Computed values

## Ba2AcAlO5 [I4/mcm], (112) surface
DFT (r2SCAN) results
remark: perhaps lowered by a distortion
surface energy per unit area: 0.75 J m-2

## YCu6Au6 [Immm], (110) surface
DFT (r2SCAN) results
surface energy per unit area: 1.22 J m-2